First-principles data

We ran DFT-r2SCAN on Sr2CaOs9Pt3Sb36 (#147) and found that its calculated bandgap is 0.35 eV.
We ran DFT-HSE06 on Cs2BiVO4(O2) (P212121) and found that its calculated bandgap is 4.20 eV.